DFT results

| Crystal | Space group | Case | Method | Remark | Result |
|---|---|---|---|---|---|
| SnPbSi6C4Ge4 | Amm2, #38 | - | DFT-r2SCAN | - | formation energy from the elements 0.36 eV/atom |
| MgScZr2 | P4mm, #99 | (1 1 0)-oriented surface, 6.7 Å thick film | DFT-r2SCAN | - | surface energy per unit area 1.39 J/m² |
| SbGaS2Te | Cc | I substituting for Te, 1 in 6 | HSE12 | - | total spin moment ms of the cell 1 μ_B; largest local magnetic moment (spin contribution) 0.477 μ_B |
| scheelite-type SrMoO4 | I41/a | Hf substituting for Sr, 1 in 4 | DFT-PBEsol | doubtful: it relaxed to a cell whose proportions differ from the given one's by over 8% | total spin moment ms of the cell 0.798 μ_B; largest local magnetic moment (spin contribution) 0.567 μ_B |
| Tl2Cu2SnSe4 | Fmm2 | (110) surface, 8.0 Å film | HISS | - | E_vac − E_CBM 4.37 eV |
| C11b Ti2Pd | - | Mn replacing Pd, 1 in every 9 substituted | DFT-PBEsol | - | N(E) within ~0.4 eV of EF 0.813 states/eV per atom |
| Rh2NiInC | P4/mmm | neutral Ni vacancy, 30-atom cell | DFT-r2SCAN | doubtful: the cell, or its vacuum, may be too small for this result | greatest distance moved by any host atom 0.199 Å |
| Al5PSb4 | I-4, #82 | (1 0 0)-oriented surface, 14.2 Å thick film | DFT-HSE06 | - | IP 4.95 eV |
| Y4Al2O | - | slab model of the (100) surface, ca. 11 Å thick, in the ordered crystal's own setting, outermost Y sites occupied by In | DFT-r2SCAN | - | N(E) within ~0.2 eV of EF 0.565 states/eV per atom |
| RhCo2Pt | I-4m2, #119 | - | DFT-PBEsol | - | lowest optical phonon frequency at Γ (imaginary shown as negative) 149.7 cm^-1 |
| La2Ir2Al2Ga | C2/m, #12 | - | r2SCAN+SOC | - | cell volume per atom 20.9 Å3/atom |
| Zr4AuGa | P4/mcc, #124 | (1 0 1)-oriented surface, 6.3 Å thick film | DFT-PBEsol | - | N(E) within ~0.2 eV of EF 1.314 states/eV per atom |
| Ca3RuO6 | R-3, #148 | F replacing O (site 2 of 2), 1 in every 24 substituted | DFT-HSE06 | doubtful | calculated width of the largest electronic gap close to EF 1.134 eV |
| double perovskite strontium aluminum tantalate | Fm-3m, #225 | Cr replacing Ta, 1 in every 4 substituted | DFT-r2SCAN | - | total spin moment ms of the cell 1 μ_B; largest local magnetic moment (spin contribution) 1.285 μ_B |
| cobalt(II) chromate | Cmcm, #63 | (1 1 0)-oriented surface, 8.9 Å thick film | r2SCAN+rVV10 | - | largest local magnetic moment (spin contribution) 2.682 μ_B |
| wurtzite-stannite Ag2HgSnSe4 | - | Al replacing Sn, 1 in every 4 substituted | DFT-HSE06 | - | calculated width of the largest electronic gap close to EF 0.593 eV; calculated HOMO-LUMO energy gap ΔEHL 0.000 eV |
| NbV3B4 | Cm | - | PET-MAD-S 1.6 (machine-learned potential) | - | polycrystalline transverse sound velocity 5.787 km s⁻¹; Debye temperature ΘD from the average sound velocity 889.4 K |
| HfTiVSe6 | Cm, #8 | 2D slab, 1-layer | HSE06+D3(BJ) | - | calculated VBM–CBM gap 0.00 eV |
| MnFe2Al | I4/mmm | Ru substituting for Fe, 1 in 16 | MS1 | doubtful | total spin moment ms of the cell 0.000 μ_B |
| NbZnGa | P4/nmm, #129 | - | DFT-HSE06 | doubtful: it includes the strain energy of another functional's geometry | formation energy from the elements -0.25 eV/atom |
| Y2RuFeSi2 | P-4m2 | Ga substituting for Si, 1 in 8 | TM | doubtful: it includes the strain energy of another functional's geometry | energy of substitution 1.10 eV |
| PtPd3Al3Ge | R3 | neutral O interstitial, 32-atom cell | HISS | - | N(E) within ~0.4 eV of EF 0.138 states/eV per atom |
| CuAg3Cd2Ge2S4Se4 | C2, #5 | - | SCAN0 | doubtful: it includes the strain energy of another functional's geometry | ΔH_mix relative to Cu2CdGeS2Se2 (Fmm2) and Ag2CdGeS2Se2 (Fmm2) 5.737 meV/atom |
| Ag3GaBi3S8 | R-3m, #166 | - | HSE12s | - | N(E) within ~0.4 eV of EF 0.225 states/eV per atom |
| TaNbMoP3 | P3m1, #156 | Hf replacing Ta, 1 in every 4 substituted | SCAN | doubtful: it includes the strain energy of another functional's geometry | energy of substitution -0.58 eV |
| MnFe2Co3 | P4/mmm, #123 | (1 1 0)-oriented surface, 8.0 Å thick film | DFT-r2SCAN | - | N(E) within ~0.2 eV of EF 0.512 states/eV per atom; largest local magnetic moment (spin contribution) 3.797 μ_B |
| Sc2Te | I4/mmm, #139 | neutral Sc on the Te site, 30-site supercell | DFT-HSE06 | - | N(E) within ~0.4 eV of EF 0.740 states/eV per atom |
| NbPd2Al3 | P4/mmm | Hf substituting for Nb, 1 in 4 | MACE-MPA-0 (machine-learned potential) | - | energy of substitution -0.32 eV |
| BiSbSe2Te | R3m, #160 | - | rev-vdW-DF2 | - | formation energy from the elements -0.25 eV/atom |
| Ge7S2SeTe4 | Cm | neutral S vacancy (site 1 of 2), 42-atom cell, from the pure elements | DFT (LDA) | doubtful: it includes the strain energy of another functional's geometry | ΔEf 2.68 eV |
| Al2AsSb | P3m1, #156 | (11-20)-oriented surface, 6.3 Å thick film | DFT-r2SCAN | - | surface energy per unit area 0.65 J/m² |
| YZrIr | P31m, #157 | neutral N in an interstitial position, 27-site supercell | DFT-r2SCAN | - | N(E) within ~0.4 eV of EF 0.843 states/eV per atom |